Relaxed structures from a DFT study of P on C's site at the Si core of the basal 90° Shockley partial in SiC (P63mc)

They can include metastable forms and reference structures, such as a clean host or a free molecule. Learned potentials proposed many of the starting structures, and made any amorphous part.

The defect in the dipole's cell (C447PSi448, charge +2, net moment 1 μB), relaxed in r2SCAN:
896
Lattice="19.5304 -20.1947 -1.4829 17.7455 20.1947 1.5496 0 0 12.3107" pbc="T T T"
C 7.013 -2.979 -0.084
Si 5.336 -2.253 -0.104
C 19.105 -17.968 -0.033
Si 20.907 -17.344 -0.035
C 20.984 -15.451 -0.01
C 15.688 -15.421 -0.013
Si 17.466 -14.797 -0.008
Si 22.778 -14.829 -0.003
C 17.498 -12.906 0.014
C 22.814 -12.923 0.023
Si 15.737 -12.272 0.015
Si 21.041 -12.288 0.021
Si 26.388 -12.323 0.046
C 10.428 -10.413 0.024
C 15.735 -10.395 0.034
C 21.05 -10.392 0.041
Si 13.962 -9.775 0.034
Si 19.27 -9.76 0.041
Si 24.617 -9.756 0.049
C 8.647 -7.95 0.005
Si 10.419 -7.354 0.038
C 31.817 -5.321 0.031
Si 6.936 -4.851 -0.033
Si 28.182 -4.6 0.041
C 33.756 -2.812 0.002
C 28.182 -2.611 0.036
Si 32.007 -2.154 0.002
C 26.397 -10.403 0.053
C 13.939 -7.899 0.052
C 19.247 -7.864 0.061
C 24.613 -7.833 0.063
C 29.98 -7.844 0.059
Si 15.693 -7.257 0.061
Si 21.016 -7.234 0.066
Si 26.396 -7.191 0.065
C 10.411 -5.507 0.062
C 15.641 -5.374 0.085
C 20.961 -5.341 0.088
C 26.382 -5.255 0.077
Si 12.137 -4.817 0.085
Si 17.386 -4.727 0.091
Si 22.725 -4.699 0.097
C 12.082 -2.933 0.132
C 17.272 -2.835 0.115
C 22.597 -2.801 0.137
Si 15.475 -2.218 0.125
Si 20.77 -2.187 0.124
Si 26.215 -2.081 0.131
C 20.569 -0.302 0.141
Si 18.758 0.326 0.13
Si 10.319 -2.407 0.156
C 15.252 -0.333 0.152
Si 13.424 0.278 0.198
Si 24.021 0.383 0.178
C 25.838 -0.218 0.271
C 9.896 -0.574 0.452
C 8.31 -0.558 1.101
C 29.54 -0.191 1.323
C 4.44 -2.875 1.447
Si 7.891 -2.391 1.441
Si 2.72 -2.213 1.45
C 2.934 -0.318 1.411
Si 4.763 0.292 1.364
Si 31.414 0.411 1.443
C 4.94 2.183 1.429
Si 6.78 2.765 1.438
Si 18.252 -17.329 1.508
C 23.658 -15.472 1.531
C 18.328 -15.44 1.528
Si 14.836 -14.769 1.53
Si 20.113 -14.811 1.532
Si 7.766 -7.348 1.538
C 7.779 -5.494 1.521
C 30.999 -2.753 1.536
Si 34.688 -2.185 1.531
Si 29.199 -2.075 1.537
C 34.884 -0.29 1.495
Si 36.694 0.336 1.503
C 31.579 2.284 1.505
Si 33.367 2.892 1.515
Si 28.17 3.035 1.522
C 6.821 4.674 1.494
C 28.178 4.871 1.544
Si 29.949 5.461 1.54
Si 10.434 10.42 1.547
C 15.802 12.309 1.53
C 21.101 12.284 1.533
Si 17.588 12.931 1.527
Si 22.872 12.889 1.534
Si 12.248 12.963 1.531
C 17.647 14.825 1.505
C 22.909 14.764 1.51
Si 14.111 15.48 1.506
Si 19.44 15.452 1.5
C 19.559 17.35 1.469
Si 17.82 17.996 1.471
C 14.855 -12.892 1.551
C 20.15 -12.913 1.555
C 25.487 -12.948 1.577
Si 13.092 -12.264 1.552
Si 18.383 -12.281 1.556
Si 23.712 -12.299 1.567
C 13.087 -10.403 1.568
C 18.387 -10.393 1.576
C 23.724 -10.391 1.584
Si 11.312 -9.802 1.566
Si 16.612 -9.762 1.577
Si 21.94 -9.757 1.583
Si 27.291 -9.757 1.594
C 11.3 -7.943 1.577
C 16.585 -7.874 1.597
C 21.926 -7.851 1.601
C 27.296 -7.822 1.6
Si 13.051 -7.295 1.593
Si 18.347 -7.243 1.603
Si 23.703 -7.215 1.606
Si 29.083 -7.188 1.591
C 13.017 -5.423 1.619
C 18.29 -5.355 1.625
C 23.664 -5.31 1.626
C 29.097 -5.246 1.577
Si 9.542 -4.916 1.602
Si 14.748 -4.751 1.629
Si 20.045 -4.716 1.631
Si 25.442 -4.653 1.631
Si 30.93 -4.668 1.566
C 10.51 2.084 1.648
C 15.937 2.202 1.65
C 21.251 2.232 1.644
C 26.436 2.389 1.629
Si 12.302 2.767 1.647
Si 17.696 2.839 1.639
Si 22.982 2.887 1.64
C 12.237 4.67 1.604
C 17.614 4.727 1.61
C 22.921 4.764 1.608
Si 8.627 5.282 1.561
Si 14.02 5.329 1.603
Si 19.375 5.368 1.606
Si 24.661 5.438 1.594
C 8.636 7.215 1.555
C 13.993 7.237 1.578
C 19.339 7.259 1.582
C 24.643 7.303 1.577
C 29.953 7.323 1.56
Si 12.206 7.857 1.569
Si 17.558 7.88 1.578
Si 22.867 7.899 1.579
Si 28.179 7.929 1.563
C 12.21 9.772 1.551
C 17.551 9.771 1.556
C 22.857 9.768 1.562
Si 15.778 10.405 1.55
Si 21.089 10.399 1.555
Si 26.396 10.385 1.565
C 9.558 -3.087 1.666
C 14.648 -2.859 1.661
C 19.923 -2.822 1.658
C 25.356 -2.744 1.668
Si 12.864 -2.26 1.681
Si 18.113 -2.201 1.656
Si 23.478 -2.159 1.669
C 17.916 -0.316 1.67
C 23.233 -0.277 1.716
Si 16.099 0.31 1.682
Si 21.412 0.344 1.68
C 12.575 -0.377 1.764
Si 26.555 0.564 1.814
Si 10.703 0.185 1.892
Si 7.494 0.206 2.747
C 5.622 -0.36 2.875
Si 28.905 0.579 2.871
C 19.106 -17.968 3.043
Si 20.907 -17.344 3.042
Si 6.936 -4.851 3.045
C 7.013 -2.979 2.993
Si 5.336 -2.253 2.974
C 32.229 -0.26 2.983
Si 2.081 0.322 2.959
Si 34.047 0.356 3.025
C 7.686 2.104 2.967
C 2.244 2.213 2.982
Si 4.06 2.825 2.976
Si 5.931 5.328 3.034
C 14.981 14.84 3.047
C 20.292 14.808 3.044
Si 22.073 15.423 3.04
Si 16.787 15.464 3.041
C 16.905 17.363 3.017
C 20.985 -15.451 3.067
C 15.69 -15.421 3.065
Si 17.467 -14.797 3.07
Si 22.779 -14.828 3.074
C 17.499 -12.906 3.091
C 22.814 -12.922 3.1
Si 15.737 -12.271 3.093
Si 21.042 -12.287 3.098
Si 26.389 -12.321 3.123
C 10.428 -10.412 3.102
C 15.735 -10.394 3.111
C 21.051 -10.391 3.117
C 26.398 -10.399 3.129
Si 13.962 -9.775 3.111
Si 19.271 -9.76 3.118
Si 24.618 -9.753 3.126
C 8.647 -7.95 3.083
C 13.939 -7.899 3.129
C 19.248 -7.863 3.138
C 24.615 -7.832 3.142
C 29.976 -7.832 3.129
Si 10.419 -7.354 3.115
Si 15.693 -7.257 3.138
Si 21.018 -7.233 3.143
Si 26.397 -7.188 3.143
C 10.411 -5.506 3.139
C 31.817 -5.318 3.104
Si 28.183 -4.599 3.115
C 33.743 -2.81 3.071
C 28.175 -2.621 3.081
Si 31.981 -2.153 3.057
C 34.205 2.243 3.05
C 28.998 2.402 3.052
Si 9.545 2.689 3.139
Si 30.776 2.96 3.054
C 9.528 4.624 3.118
C 14.935 4.709 3.148
C 20.276 4.739 3.149
C 25.549 4.833 3.133
C 30.809 4.821 3.076
Si 11.32 5.292 3.133
Si 16.707 5.354 3.144
Si 22.027 5.387 3.143
Si 27.3 5.479 3.092
C 11.311 7.217 3.11
C 16.672 7.252 3.12
C 21.996 7.269 3.121
C 27.295 7.332 3.1
Si 9.53 7.856 3.095
Si 14.885 7.87 3.114
Si 20.218 7.886 3.118
Si 25.518 7.92 3.112
C 9.536 9.781 3.084
C 14.884 9.771 3.093
C 20.208 9.768 3.097
C 25.511 9.776 3.105
Si 13.108 10.409 3.087
Si 18.439 10.404 3.091
Si 23.737 10.39 3.098
C 13.131 12.325 3.071
C 18.459 12.299 3.069
C 23.739 12.261 3.079
Si 14.926 12.94 3.066
Si 20.237 12.919 3.068
C 15.64 -5.375 3.163
C 20.966 -5.339 3.164
C 26.384 -5.259 3.157
Si 12.136 -4.817 3.162
Si 17.385 -4.728 3.168
Si 22.732 -4.696 3.171
C 12.082 -2.933 3.21
C 17.269 -2.835 3.192
C 22.618 -2.799 3.199
Si 10.319 -2.407 3.234
Si 15.473 -2.218 3.202
Si 20.783 -2.188 3.194
Si 26.246 -2.095 3.205
C 15.251 -0.334 3.229
C 20.579 -0.304 3.212
Si 18.763 0.325 3.205
C 13.244 2.17 3.199
C 18.605 2.216 3.181
C 23.874 2.266 3.185
Si 15.016 2.818 3.183
Si 20.353 2.856 3.177
Si 25.571 2.981 3.181
Si 13.423 0.278 3.276
Si 24.054 0.39 3.259
C 25.931 -0.216 3.365
C 9.896 -0.574 3.53
C 8.31 -0.558 4.178
C 29.626 -0.195 4.399
Si 4.763 0.292 4.442
C 4.441 -2.875 4.525
Si 7.891 -2.391 4.519
Si 2.72 -2.213 4.528
C 2.934 -0.318 4.489
Si 31.437 0.4 4.517
C 4.94 2.183 4.507
Si 6.78 2.765 4.515
C 19.562 17.349 4.546
Si 17.824 17.996 4.548
C 18.012 19.892 4.522
Si 18.255 -17.328 4.585
C 23.658 -15.472 4.608
C 18.33 -15.438 4.605
Si 14.838 -14.767 4.608
Si 20.114 -14.81 4.609
C 14.857 -12.889 4.628
C 20.151 -12.912 4.632
Si 13.092 -12.264 4.631
Si 18.384 -12.28 4.634
Si 23.712 -12.299 4.644
C 13.087 -10.403 4.646
Si 11.312 -9.802 4.644
Si 7.766 -7.347 4.615
C 7.779 -5.493 4.598
Si 30.934 -4.669 4.64
C 31.01 -2.759 4.607
Si 34.69 -2.185 4.599
Si 29.22 -2.066 4.554
C 34.885 -0.29 4.565
Si 36.695 0.336 4.577
C 31.588 2.282 4.581
Si 33.371 2.891 4.593
Si 28.162 3.046 4.618
C 6.82 4.674 4.571
C 28.178 4.881 4.62
Si 8.627 5.282 4.638
Si 29.95 5.464 4.621
C 8.635 7.215 4.632
C 29.954 7.326 4.638
Si 12.205 7.858 4.647
Si 28.179 7.929 4.642
C 12.208 9.774 4.628
C 17.552 9.771 4.634
C 22.857 9.768 4.639
Si 10.432 10.427 4.621
Si 15.779 10.404 4.628
Si 21.089 10.399 4.633
Si 26.396 10.385 4.643
C 15.803 12.308 4.607
C 21.1 12.284 4.611
Si 17.589 12.93 4.604
Si 22.872 12.889 4.612
Si 12.247 12.966 4.605
C 17.649 14.824 4.583
C 22.909 14.764 4.588
Si 14.108 15.482 4.581
Si 19.441 15.452 4.578
C 25.487 -12.948 4.654
C 18.387 -10.393 4.653
C 23.724 -10.39 4.661
Si 16.612 -9.762 4.654
Si 21.94 -9.757 4.66
Si 27.291 -9.757 4.671
C 11.3 -7.943 4.655
C 16.585 -7.874 4.674
C 21.927 -7.85 4.679
C 27.297 -7.822 4.679
Si 13.051 -7.295 4.67
Si 18.347 -7.243 4.68
Si 23.703 -7.214 4.683
Si 29.084 -7.188 4.665
C 13.017 -5.423 4.697
C 18.29 -5.355 4.702
C 23.665 -5.309 4.704
C 29.1 -5.246 4.654
Si 9.542 -4.916 4.68
Si 14.748 -4.751 4.706
Si 20.045 -4.716 4.706
Si 25.443 -4.651 4.705
C 9.557 -3.087 4.744
C 14.648 -2.859 4.739
C 19.924 -2.822 4.726
C 25.357 -2.743 4.739
Si 18.114 -2.201 4.729
Si 23.482 -2.161 4.738
C 17.916 -0.316 4.743
Si 21.418 0.344 4.749
C 10.51 2.084 4.726
C 15.937 2.202 4.726
C 21.252 2.231 4.719
C 26.433 2.395 4.72
Si 12.302 2.767 4.724
Si 17.696 2.839 4.715
Si 22.984 2.885 4.722
C 12.237 4.67 4.681
C 17.614 4.727 4.687
C 22.922 4.763 4.685
Si 14.02 5.329 4.68
Si 19.375 5.368 4.682
Si 24.662 5.437 4.674
C 13.992 7.238 4.656
C 19.339 7.259 4.659
C 24.644 7.302 4.654
Si 17.558 7.88 4.655
Si 22.868 7.899 4.655
Si 12.864 -2.26 4.759
C 12.575 -0.378 4.841
C 23.245 -0.278 4.783
Si 16.1 0.31 4.758
Si 10.703 0.185 4.97
Si 26.637 0.561 4.978
Si 7.494 0.206 5.825
Si 28.847 0.588 5.891
C 5.621 -0.36 5.953
Si 2.08 0.322 6.036
C 7.686 2.104 6.045
C 19.107 -17.968 6.121
Si 20.907 -17.344 6.12
C 20.985 -15.451 6.144
C 15.693 -15.418 6.142
Si 17.469 -14.795 6.148
Si 6.936 -4.851 6.123
C 7.013 -2.979 6.071
C 33.762 -2.815 6.142
C 28.19 -2.601 6.117
Si 5.336 -2.253 6.052
Si 32.017 -2.151 6.115
C 32.256 -0.26 6.06
Si 34.058 0.356 6.101
C 2.243 2.213 6.059
C 34.211 2.244 6.128
C 29.015 2.418 6.122
Si 4.059 2.825 6.053
Si 30.777 2.963 6.128
Si 5.931 5.328 6.111
C 13.131 12.325 6.145
C 18.459 12.3 6.147
Si 14.926 12.94 6.142
Si 20.236 12.919 6.145
C 14.981 14.839 6.121
C 20.292 14.808 6.122
Si 22.073 15.423 6.118
Si 16.788 15.464 6.117
C 16.906 17.363 6.09
Si 22.778 -14.829 6.151
C 17.5 -12.905 6.169
C 22.814 -12.923 6.177
Si 15.738 -12.271 6.171
Si 21.042 -12.287 6.175
Si 26.388 -12.323 6.2
C 10.428 -10.412 6.18
C 15.735 -10.394 6.189
C 21.05 -10.391 6.194
C 26.397 -10.402 6.205
Si 13.962 -9.775 6.189
Si 19.27 -9.76 6.196
Si 24.618 -9.755 6.204
C 8.647 -7.95 6.16
C 13.939 -7.898 6.207
C 19.247 -7.864 6.215
C 24.614 -7.832 6.22
C 29.981 -7.845 6.198
Si 10.419 -7.354 6.193
Si 15.693 -7.257 6.216
Si 21.016 -7.234 6.22
Si 26.397 -7.188 6.221
C 10.411 -5.507 6.217
C 15.641 -5.374 6.24
C 20.962 -5.34 6.241
C 26.384 -5.251 6.237
C 31.819 -5.323 6.18
Si 12.137 -4.817 6.24
Si 17.386 -4.727 6.245
Si 22.725 -4.699 6.245
Si 28.186 -4.594 6.185
Si 9.545 2.689 6.217
C 9.528 4.624 6.196
C 14.935 4.709 6.225
C 20.274 4.74 6.225
C 25.546 4.834 6.215
C 30.815 4.826 6.152
Si 11.32 5.292 6.21
Si 16.707 5.354 6.221
Si 22.025 5.389 6.219
Si 27.299 5.476 6.173
C 11.311 7.217 6.188
C 16.672 7.252 6.197
C 21.995 7.271 6.197
C 27.295 7.331 6.179
Si 9.53 7.856 6.171
Si 14.885 7.87 6.191
Si 20.218 7.887 6.195
Si 25.518 7.919 6.19
C 9.536 9.781 6.159
C 14.884 9.771 6.17
C 20.208 9.769 6.175
C 25.51 9.776 6.183
Si 13.108 10.409 6.163
Si 18.439 10.404 6.169
Si 23.737 10.39 6.176
C 23.739 12.261 6.156
C 12.082 -2.933 6.288
C 17.272 -2.835 6.268
C 22.6 -2.8 6.262
Si 10.319 -2.407 6.312
Si 15.475 -2.218 6.279
Si 20.773 -2.187 6.264
Si 26.214 -2.072 6.282
C 15.252 -0.333 6.306
C 20.575 -0.302 6.281
Si 18.761 0.326 6.277
Si 24.039 0.378 6.348
C 13.244 2.17 6.276
C 18.603 2.217 6.257
C 23.866 2.264 6.267
Si 15.016 2.818 6.26
Si 20.349 2.856 6.253
Si 25.566 2.979 6.257
Si 13.424 0.278 6.353
C 25.842 -0.22 6.453
C 9.896 -0.574 6.608
C 8.31 -0.558 7.256
C 29.655 -0.142 7.441
Si 29.358 -1.977 7.461
Si 4.763 0.292 7.52
C 4.439 -2.875 7.603
Si 7.891 -2.391 7.597
Si 2.718 -2.213 7.606
C 2.932 -0.318 7.567
C 34.887 -0.289 7.647
Si 31.447 0.417 7.581
C 4.939 2.183 7.584
Si 6.78 2.765 7.593
C 6.82 4.674 7.649
C 19.559 17.349 7.624
Si 17.821 17.996 7.625
C 18.01 19.893 7.599
Si 18.254 -17.328 7.663
C 23.657 -15.472 7.686
C 18.331 -15.439 7.683
Si 14.837 -14.77 7.685
Si 20.114 -14.811 7.687
C 14.856 -12.891 7.706
C 20.151 -12.912 7.71
C 25.487 -12.949 7.731
Si 13.092 -12.265 7.707
Si 18.384 -12.28 7.711
Si 23.711 -12.301 7.721
C 13.087 -10.403 7.724
C 18.387 -10.393 7.731
C 23.722 -10.395 7.736
Si 11.312 -9.802 7.722
Si 16.612 -9.762 7.732
Si 21.938 -9.76 7.738
Si 27.29 -9.765 7.747
C 11.301 -7.943 7.732
Si 7.766 -7.348 7.693
Si 13.052 -7.295 7.748
Si 29.09 -7.218 7.731
C 7.779 -5.494 7.676
C 29.106 -5.282 7.715
Si 30.938 -4.676 7.714
C 31.051 -2.762 7.663
Si 34.687 -2.184 7.68
Si 36.694 0.336 7.657
C 31.599 2.291 7.656
Si 33.375 2.895 7.669
Si 28.17 3.029 7.688
C 28.179 4.871 7.7
Si 8.627 5.282 7.716
Si 24.658 5.44 7.749
Si 29.95 5.46 7.697
C 8.636 7.215 7.71
C 13.993 7.237 7.733
C 19.339 7.259 7.737
C 24.642 7.305 7.732
C 29.953 7.324 7.716
Si 12.206 7.857 7.724
Si 17.558 7.88 7.733
Si 22.866 7.9 7.733
Si 28.18 7.929 7.719
C 12.21 9.772 7.705
C 17.551 9.771 7.712
C 22.856 9.769 7.717
Si 10.434 10.42 7.695
Si 15.778 10.405 7.706
Si 21.088 10.399 7.711
Si 26.396 10.385 7.721
C 15.802 12.309 7.685
C 21.1 12.284 7.689
Si 17.588 12.931 7.682
Si 22.872 12.889 7.69
Si 12.249 12.962 7.681
C 17.648 14.824 7.66
C 22.909 14.764 7.666
Si 14.113 15.479 7.656
Si 19.44 15.452 7.655
C 16.585 -7.874 7.752
C 21.922 -7.854 7.756
C 27.295 -7.833 7.755
Si 18.347 -7.243 7.757
Si 23.697 -7.221 7.76
C 13.017 -5.423 7.775
C 18.29 -5.355 7.779
C 23.654 -5.316 7.781
Si 9.542 -4.916 7.757
Si 14.748 -4.751 7.784
Si 20.045 -4.715 7.784
Si 25.425 -4.662 7.782
C 9.557 -3.087 7.822
C 14.649 -2.859 7.816
C 19.926 -2.82 7.805
C 25.291 -2.749 7.801
Si 12.864 -2.26 7.836
Si 18.115 -2.2 7.808
Si 23.428 -2.156 7.803
C 17.918 -0.315 7.82
Si 16.101 0.31 7.835
Si 21.396 0.345 7.827
C 10.51 2.084 7.803
C 15.936 2.202 7.804
C 21.241 2.234 7.796
C 26.436 2.383 7.793
Si 12.303 2.767 7.802
Si 17.696 2.839 7.793
Si 22.972 2.891 7.794
C 12.237 4.67 7.759
C 17.614 4.727 7.765
C 22.917 4.768 7.762
Si 14.02 5.329 7.758
Si 19.375 5.368 7.76
C 12.576 -0.377 7.919
C 23.196 -0.274 7.861
Si 10.704 0.185 8.047
Si 26.611 0.542 8.039
Si 7.494 0.206 8.902
C 5.621 -0.36 9.03
Si 28.845 0.537 8.98
C 7.012 -2.979 9.149
Si 5.336 -2.253 9.129
C 32.245 -0.253 9.139
Si 2.078 0.322 9.115
C 7.686 2.104 9.123
C 2.242 2.213 9.138
Si 4.059 2.825 9.132
C 19.105 -17.968 9.2
Si 20.907 -17.344 9.199
C 20.984 -15.451 9.223
C 15.692 -15.419 9.22
Si 17.468 -14.796 9.225
Si 22.778 -14.829 9.229
C 17.5 -12.905 9.247
Si 15.738 -12.271 9.248
C 8.647 -7.95 9.238
Si 6.936 -4.851 9.2
C 33.747 -2.81 9.226
P 28.126 -2.557 9.218
Si 31.995 -2.14 9.211
Si 34.052 0.357 9.181
C 34.211 2.244 9.206
C 29.014 2.385 9.202
Si 30.775 2.952 9.204
C 30.813 4.819 9.23
Si 5.931 5.328 9.189
Si 27.298 5.476 9.246
Si 9.531 7.855 9.249
C 9.538 9.78 9.237
C 14.884 9.771 9.248
Si 13.108 10.409 9.241
Si 18.439 10.404 9.247
C 13.129 12.326 9.224
C 18.459 12.3 9.225
C 23.739 12.261 9.234
Si 14.925 12.94 9.221
Si 20.236 12.919 9.223
C 14.98 14.84 9.201
C 20.291 14.808 9.2
Si 22.073 15.423 9.196
Si 16.787 15.464 9.196
C 16.904 17.363 9.17
C 22.814 -12.923 9.255
Si 21.042 -12.288 9.254
Si 26.388 -12.324 9.278
C 10.428 -10.413 9.257
C 15.735 -10.395 9.267
C 21.05 -10.392 9.273
C 26.396 -10.404 9.284
Si 13.962 -9.775 9.267
Si 19.27 -9.761 9.274
Si 24.611 -9.765 9.282
C 13.939 -7.899 9.285
C 19.246 -7.864 9.293
C 24.6 -7.849 9.297
C 29.977 -7.841 9.284
Si 10.419 -7.354 9.271
Si 15.693 -7.257 9.294
Si 21.015 -7.235 9.299
Si 26.378 -7.226 9.298
C 10.411 -5.507 9.295
C 15.641 -5.374 9.318
C 20.96 -5.341 9.319
C 26.354 -5.304 9.313
C 31.817 -5.316 9.26
Si 12.137 -4.817 9.318
Si 28.173 -4.81 9.271
Si 17.386 -4.727 9.323
Si 22.723 -4.699 9.326
C 17.273 -2.834 9.346
Si 20.77 -2.185 9.349
C 18.6 2.217 9.336
C 23.849 2.281 9.34
Si 9.545 2.689 9.294
Si 15.017 2.818 9.338
Si 20.346 2.857 9.332
Si 25.559 2.98 9.322
C 9.528 4.624 9.273
C 14.935 4.709 9.303
C 20.273 4.74 9.304
C 25.543 4.835 9.288
Si 11.321 5.292 9.288
Si 16.708 5.354 9.299
Si 22.024 5.39 9.298
C 11.311 7.216 9.265
C 16.672 7.252 9.275
C 21.995 7.271 9.276
C 27.294 7.33 9.256
Si 14.885 7.87 9.269
Si 20.217 7.887 9.273
Si 25.518 7.919 9.267
C 20.207 9.769 9.253
C 25.51 9.776 9.261
Si 23.737 10.39 9.253
C 12.083 -2.933 9.365
C 22.601 -2.799 9.355
Si 10.319 -2.407 9.389
Si 15.476 -2.218 9.357
Si 25.939 -2.003 9.376
C 15.254 -0.333 9.384
C 20.566 -0.301 9.367
Si 13.424 0.278 9.431
Si 18.757 0.326 9.359
Si 23.984 0.406 9.416
C 13.245 2.17 9.354
C 25.762 -0.173 9.52
C 9.896 -0.574 9.685
C 8.31 -0.558 10.333
C 2.933 -0.318 10.645
C 29.667 -0.162 10.575
Si 4.763 0.292 10.597
Si 18.252 -17.328 10.742
C 4.44 -2.875 10.68
Si 7.891 -2.391 10.674
Si 2.719 -2.213 10.683
C 34.876 -0.288 10.73
Si 36.69 0.337 10.737
Si 31.447 0.412 10.672
C 4.939 2.183 10.662
C 31.598 2.288 10.738
Si 6.78 2.765 10.671
Si 33.374 2.895 10.747
C 6.82 4.674 10.727
C 17.647 14.825 10.739
C 22.909 14.764 10.744
Si 14.11 15.483 10.736
Si 19.44 15.452 10.733
C 19.559 17.35 10.702
Si 17.82 17.996 10.704
C 18.008 19.893 10.679
C 23.657 -15.473 10.764
C 18.329 -15.439 10.761
Si 14.836 -14.769 10.762
Si 20.113 -14.811 10.765
C 14.856 -12.891 10.783
C 20.151 -12.913 10.788
C 25.487 -12.949 10.81
Si 13.092 -12.265 10.784
Si 18.384 -12.281 10.789
Si 23.711 -12.302 10.801
C 13.087 -10.403 10.801
C 18.387 -10.393 10.809
C 23.722 -10.395 10.818
Si 11.312 -9.802 10.799
Si 16.612 -9.763 10.81
Si 21.938 -9.76 10.816
Si 27.29 -9.766 10.828
C 11.301 -7.943 10.81
C 16.585 -7.874 10.83
C 21.922 -7.854 10.835
C 27.294 -7.834 10.835
Si 7.766 -7.348 10.771
Si 13.052 -7.295 10.826
Si 18.347 -7.243 10.836
Si 23.696 -7.222 10.84
Si 29.088 -7.219 10.834
C 7.779 -5.494 10.754
C 29.105 -5.282 10.826
Si 9.542 -4.916 10.835
Si 30.939 -4.679 10.801
C 31.051 -2.767 10.786
Si 34.683 -2.184 10.761
Si 28.165 3.034 10.752
C 12.237 4.67 10.837
C 17.614 4.727 10.843
C 22.917 4.769 10.843
C 28.179 4.873 10.773
Si 8.627 5.281 10.794
Si 14.02 5.329 10.836
Si 19.375 5.369 10.839
Si 24.659 5.439 10.826
Si 29.95 5.46 10.772
C 8.636 7.214 10.788
C 13.993 7.237 10.811
C 19.339 7.259 10.815
C 24.643 7.304 10.81
C 29.954 7.324 10.793
Si 12.206 7.856 10.802
Si 17.558 7.88 10.811
Si 22.867 7.9 10.811
Si 28.179 7.928 10.796
C 12.209 9.772 10.783
C 17.551 9.771 10.789
C 22.856 9.768 10.795
Si 10.433 10.42 10.776
Si 15.778 10.405 10.783
Si 21.088 10.399 10.788
Si 26.396 10.385 10.798
C 15.801 12.309 10.763
C 21.1 12.284 10.766
Si 17.588 12.931 10.76
Si 22.872 12.889 10.768
Si 12.247 12.963 10.761
C 13.017 -5.423 10.852
C 18.29 -5.355 10.858
C 23.653 -5.317 10.859
Si 14.749 -4.751 10.862
Si 20.044 -4.715 10.864
Si 25.425 -4.665 10.866
C 9.558 -3.087 10.899
C 14.649 -2.859 10.894
C 19.925 -2.82 10.889
C 25.287 -2.753 10.927
Si 12.864 -2.26 10.914
Si 18.114 -2.2 10.888
Si 23.425 -2.156 10.916
Si 29.352 -1.988 10.922
C 17.916 -0.315 10.902
C 23.193 -0.274 10.948
Si 16.1 0.31 10.915
Si 21.392 0.346 10.914
C 10.51 2.084 10.881
C 15.936 2.202 10.882
C 21.241 2.234 10.877
C 26.428 2.398 10.86
Si 12.303 2.767 10.88
Si 17.695 2.839 10.872
Si 22.971 2.893 10.874
C 12.576 -0.377 10.996
Si 10.704 0.185 11.125
Si 26.603 0.558 11.078
Si 7.494 0.206 11.98
Si 28.823 0.582 12.03
C 5.622 -0.36 12.108
C 32.229 -0.26 12.234
Si 2.079 0.322 12.192
C 7.686 2.104 12.2
C 2.243 2.213 12.215
Si 4.059 2.825 12.209
C 16.901 17.364 12.248
Si 34.047 0.358 12.269
C 34.206 2.244 12.287
C 29.006 2.408 12.277
Si 30.772 2.959 12.277
C 30.812 4.822 12.307
Si 5.931 5.328 12.267
Si 27.3 5.475 12.323
C 11.311 7.216 12.343
C 27.295 7.329 12.334
Si 9.531 7.855 12.328
Si 14.885 7.87 12.347
Si 25.519 7.919 12.345
C 9.538 9.78 12.317
C 14.883 9.771 12.326
C 20.208 9.769 12.331
C 25.511 9.775 12.339
Si 13.107 10.409 12.32
Si 18.439 10.404 12.325
Si 23.737 10.389 12.331
C 13.128 12.326 12.303
C 18.459 12.3 12.303
C 23.739 12.26 12.312
Si 14.925 12.941 12.299
Si 20.236 12.919 12.301
C 14.979 14.841 12.279
C 20.291 14.808 12.277
Si 22.073 15.423 12.274
Si 16.786 15.465 12.274
C 13.244 2.17 12.432
C 18.602 2.217 12.416
C 23.865 2.267 12.416
Si 9.545 2.689 12.372
Si 15.016 2.818 12.416
Si 20.349 2.857 12.412
Si 25.563 2.984 12.392
C 9.528 4.624 12.351
C 14.935 4.709 12.381
C 20.274 4.74 12.383
C 25.546 4.835 12.367
Si 11.321 5.292 12.366
Si 16.707 5.354 12.377
Si 22.025 5.39 12.377
C 16.672 7.252 12.353
C 21.995 7.271 12.354
Si 20.218 7.887 12.351
C 18.009 19.892 13.756
